| Compound | Symmetry | Theory | Average interband dielectric loss factor ε″ over the 800–2500 nm band |
|---|---|---|---|
| Ca2Rh5ZnP2 | P4/mbm | r2SCAN meta-GGA | 33 |
| Ti3Co2Au | P4/mmm | r2SCAN meta-GGA | 35 |
| Ag6Au5 | C2/m | r2SCAN meta-GGA | 25 |
| ZnZr8N4 | I4/m | r2SCAN meta-GGA | 35 |